First-principles data

At the r2SCAN+rVV10 level, Lu$_{7}$Zr$_{3}$Sb$_{7}$ [P4/nmm] shows a spin polarisation of the current, negative for the minority spin of 0.0 %, a root-mean-square Fermi velocity of 3.51 10⁵ m/s, a lowest plasma frequency of any direction of 0.52 eV, a resistivity times mean free path of 33.9 10⁻¹⁶ Ω m², a resistivity times mean free path, along the best axis of 23.1 10⁻¹⁶ Ω m² and a resistivity times mean free path, along the worst axis of 540.6 10⁻¹⁶ Ω m².
According to r2SCAN meta-GGA, SrHf$_{3}$S$_{6}$ [C2/m] has a spin polarisation of the current, negative for the minority spin of 0.0 %.
According to r2SCAN+rVV10, W2Ga5 [P4/mbm] has a spin polarisation of the current, negative for the minority spin of 0.0 %, a root-mean-square Fermi velocity of 4.03 10⁵ m/s, a lowest plasma frequency of any direction of 3.03 eV, a resistivity times mean free path of 19.8 10⁻¹⁶ Ω m², a resistivity times mean free path, along the best axis of 17.1 10⁻¹⁶ Ω m² and a resistivity times mean free path, along the worst axis of 21.6 10⁻¹⁶ Ω m².
At the r2SCAN meta-GGA level, ScAgGe [P6$_{3}$mc] shows a spin polarisation of the current, negative for the minority spin of 0.0 %.
At the r2SCAN meta-GGA level, NaNiAs [P4/nmm] shows a spin polarisation of the current, negative for the minority spin of 0.0 %, a lowest plasma frequency of any direction of 2.28 eV, a highest plasma frequency of any direction of 5.24 eV, a resistivity times mean free path of 11.4 10⁻¹⁶ Ω m², a resistivity times mean free path, along the best axis of 8.6 10⁻¹⁶ Ω m² and a resistivity times mean free path, along the worst axis of 33.7 10⁻¹⁶ Ω m².
At the r2SCAN+rVV10 level, trigonal IrTe$_{2}$ shows a spin polarisation of the current, negative for the minority spin of 0.0 %, a root-mean-square Fermi velocity of 6.44 10⁵ m/s, a lowest plasma frequency of any direction of 3.97 eV, a resistivity times mean free path of 13.4 10⁻¹⁶ Ω m², a resistivity times mean free path, along the best axis of 11.3 10⁻¹⁶ Ω m² and a resistivity times mean free path, along the worst axis of 20.8 10⁻¹⁶ Ω m².
At the r2SCAN+rVV10 level, NaCu2S2 [P-3m1] shows a spin polarisation of the current, negative for the minority spin of 0.0 %, a root-mean-square Fermi velocity of 2.87 10⁵ m/s, a lowest plasma frequency of any direction of 1.50 eV, a resistivity times mean free path of 18.2 10⁻¹⁶ Ω m², a resistivity times mean free path, along the best axis of 13.5 10⁻¹⁶ Ω m² and a resistivity times mean free path, along the worst axis of 62.3 10⁻¹⁶ Ω m².
At the r2SCAN+rVV10 level, SrSnP [P4/nmm] shows a spin polarisation of the current, negative for the minority spin of 0.0 %, a root-mean-square Fermi velocity of 8.17 10⁵ m/s, a lowest plasma frequency of any direction of 1.85 eV, a resistivity times mean free path of 26.4 10⁻¹⁶ Ω m², a resistivity times mean free path, along the best axis of 19.8 10⁻¹⁶ Ω m² and a resistivity times mean free path, along the worst axis of 79.9 10⁻¹⁶ Ω m².
According to r2SCAN meta-GGA, Ni$_{2}$Po$_{2}$Cl [R$\bar{3}$m] has a spin polarisation of the current, negative for the minority spin of 0.0 %.
According to DFT (PBE), SrNiSn4 [Cmcm] has a spin polarisation of the current, negative for the minority spin of 0.0 % and a ratio of the highest to the lowest plasma frequency of 1.09.
At the r2SCAN meta-GGA level, Ca3Rh4Ge4 [I-43m] shows a spin polarisation of the current, negative for the minority spin of 0.0 %.
According to r2SCAN meta-GGA, Y$_{2}$RuSi$_{2}$ [C2/m] has a spin polarisation of the current, negative for the minority spin of 26 %, a lowest plasma frequency of any direction of 1.76 eV, a highest plasma frequency of any direction of 2.34 eV, a resistivity times mean free path of 30.9 10⁻¹⁶ Ω m², a resistivity times mean free path, along the best axis of 25.4 10⁻¹⁶ Ω m² and a resistivity times mean free path, along the worst axis of 43.3 10⁻¹⁶ Ω m².